Simulation summary

We ran PBEsol ΔSCF on r2SCAN+rVV10 geometries on a Ga atom (bonded to 3 C, and to As of the surface) of intact adsorbed GaEt3 on pristine GaAs (110) facet (coverage 0.74 × 10¹⁴ cm⁻²) (remark: its lab check passed, but had no case like this; its calibration, in a metal, may not carry over; at best metastable, as a reacted form is lower) and found that its EB(Ga 2p3/2) (adsorbate-free surface E_vac = 0, calibrated to one experimental line) is 1120.75 eV.

We ran PBEsol ΔSCF on r2SCAN+rVV10 geometries on a Ga atom (in ClGa; bonded to Cl, and to 3 Rh of the surface) of reacted GaCl3 (split into ClGa (on Rh) and 2 × Cl (on Rh)) on bare Rh(111) surface (coverage 1.01 × 10¹⁴ cm⁻²) (remark: its lab check passed, but had no case like this; its calibration, in a metal, may not carry over; other products may be lower) and found that its binding energy of the Ga 2p3/2 photoemission line (zero at the Fermi level, calibrated using one measured line) is 1116.39 eV.

We ran r2SCAN ΔSCF on r2SCAN+rVV10 geometries on a surface Ga atom (bonded to 3 O, and to N of the adsorbate; 0.2 Å below the adsorbate-free surface's top heavy atom) beside reacted trisilylamine (split into H8NSi3 (on Ga and O) and H (on Ga)) on bare β-Ga2O3(010) (coverage 0.73 per nm²) (remark: its lab check passed, but had no case like this; the surface is metastable, as it has a lower form; its calibration, in a metal, may not carry over; other products may be lower) and found that its EB(Ga 2p3/2) (adsorbate-free surface E_vac = 0, calibrated to one experimental line) is 1123.19 eV.

We ran r2SCAN ΔSCF on r2SCAN+rVV10 geometries on a surface Ga atom (bonded to 3 N, and to O of the adsorbate; 0.1 Å above the adsorbate-free surface's top heavy atom) beside reacted iPrOH (split into C3H7O (on Ga) and H (on N)) on pristine GaN (10-10) facet (coverage 1.01 × 10¹⁴ cm⁻²) (remark: its lab check passed, but had no case like this; its calibration, in a metal, may not carry over; other products may be lower) and found that its EB(Ga 2p3/2) (adsorbate-free surface E_vac = 0, calibrated to one experimental line) is 1121.72 eV.